When Nb2MoO8 [P1] (biaxially strained by +0.8% in the (001) plane) is calculated with DFT (PBEsol), the energy relative to the unstrained cell is 1.161 meV/atom and the mean in-plane stress, positive in tension is 1.628 GPa.

When ε-InSe [P-6m2] (+0.5% uniaxial strain parallel to [11-20]) is calculated with MACE-MPA-0+D3(BJ) (machine-learned potential), the energy relative to the unstrained cell is 0.127 meV/atom and the uniaxial stress, positive in tension is 0.267 GPa.

We ran mBEEF on CN [Pnnm] (-4.5% biaxial strain in the (010) plane) and found that its energy relative to the unstrained cell is 90.04 meV/atom and its mean in-plane stress, positive in tension is -54.03 GPa.

When delafossite AgAlO2 [R-3m] (biaxially strained by +1% in the (0001) plane) is calculated with DFT (r2SCAN), the energy relative to the unstrained cell is 2.413 meV/atom and the mean in-plane stress, positive in tension is 3.751 GPa.